compound, symmetry, case, functional, remark, result
Ba1 Ca1 F6 Ni1, "P3̄1c, No. 163", -, r2SCAN+U and HSE06, -, highest infrared-active longitudinal optical mode frequency 475 1/cm
Ag1 Cu2 Sb1 Se4, "I4̄2m, No. 121", -, r²SCAN, -, avg. on-site spring constant k of Ag 47 N/m; avg. on-site spring constant k of Cu 60 N/m; avg. on-site spring constant k of Sb 172 N/m; avg. on-site spring constant k of Se 109 N/m
Ruddlesden–Popper Ba₃Zr₂O₇, -, negative charge carriers (e⁻), r2SCAN with spin–orbit coupling, -, Seebeck coefficient at 300 K and a carrier concentration of 1e+18 cm⁻³ -483 uV/K; Seebeck coefficient at 300 K and a carrier concentration of 1e+19 cm⁻³ -285 uV/K; Seebeck coefficient at 300 K and a carrier concentration of 1e+20 cm⁻³ -100 uV/K; Seebeck coefficient at 300 K and a carrier concentration of 1e+21 cm⁻³ -33 uV/K
Cs1 Dy1 Se3 Zn1, "Cmcm, No. 63", -, HSE06, -, optical permittivity ε_opt 4.94; refractive index (RI) 2.22; n_max − n_min 0.287; sub-gap reflectivity R 0.144; electronic polarizability 24.0 Å³ per formula unit
ordered Ga₀.₇₅Al₀.₂₅Se, "P6₃mc, No. 186", T = 600 K, r2SCAN+rVV10, -, cutoff frequency for 50% of the phonon heat transport in 100 nm grains 66 1/cm; cutoff frequency for 90% of the phonon heat transport in 100 nm grains 111 1/cm
manganese(II) tetrafluoroborate, "Pnma, No. 62", -, HSE06, -, optical permittivity ε_opt 1.91; refractive index (RI) 1.38; n_max − n_min 0.002; sub-gap reflectivity R 0.026; electronic polarizability 7.02 Å³ per formula unit
Dion–Jacobson phase CsSr₂Nb₃O₁₀, -, holes, r2SCAN with spin–orbit coupling, -, Seebeck coefficient at 900 K and a carrier concentration of 1e+18 cm⁻³ 831 uV/K; Seebeck coefficient at 900 K and a carrier concentration of 1e+19 cm⁻³ 633 uV/K; Seebeck coefficient at 900 K and a carrier concentration of 1e+20 cm⁻³ 434 uV/K; Seebeck coefficient at 900 K and a carrier concentration of 1e+21 cm⁻³ 234 uV/K
Ba2 Ge1 S5 Y1, "Cmc2₁, No. 36", -, r2SCAN with spin–orbit coupling, "The undoped crystal's own electrons and holes change the coefficient by 10 μV/K or more up to 10²¹ per cm³ at 300 K, up to 10²¹ at 600 K and up to 10²¹ at 900 K, and the second set's often at heavier doping and lower temperature too. Those values, of which some even have their sign reversed, hang on the overlap, and on giving electrons and holes the same relaxation time. r2SCAN can close a real gap. HSE06 gives these bands no gap", intrinsic carrier concentration at 300 K 2.1e+21 cm^-3; intrinsic carrier concentration at 600 K 2.1e+21 cm^-3; intrinsic carrier concentration at 900 K 2.1e+21 cm^-3
Cl11 Cs1 Hg5, "C2/m, No. 12", -, r2SCAN+rVV10 and r2SCAN, -, strongest IR peak position 335 1/cm; band strength A of the most intense IR absorption 449 km/mol; total IR intensity 1474 km/mol; highest infrared-active longitudinal optical mode frequency 357 1/cm
Ag2 Al1 Fe1 O4, "P3̄m1, No. 164", -, HSE06, -, optical permittivity ε_opt 5.54; refractive index (RI) 2.35; n_max − n_min 0.119; sub-gap reflectivity R 0.163; electronic polarizability 13.5 Å³ per formula unit
sodium cadmium phosphate, "Pnma, No. 62", T = 600 K, r²SCAN, -, frequency at 50% cumulative lattice thermal conductivity 52 1/cm; frequency at 90% cumulative lattice thermal conductivity 194 1/cm
magnesium chromate, "C2/m, No. 12", holes, r2SCAN with spin–orbit coupling, "The holes are so heavy that they may hop rather than move in bands, which the calculation assumes", Seebeck coefficient at 900 K and a carrier concentration of 1e+18 cm⁻³ 836 uV/K; Seebeck coefficient at 900 K and a carrier concentration of 1e+19 cm⁻³ 638 uV/K; Seebeck coefficient at 900 K and a carrier concentration of 1e+20 cm⁻³ 440 uV/K; Seebeck coefficient at 900 K and a carrier concentration of 1e+21 cm⁻³ 241 uV/K